{"compound": "Mg₂YAg", "space_group": "F4̄3m, #216", "system": "(110) surface, 7.4 Å thick layer", "method": "HSE06", "calculated energy gap [eV]": 0.00}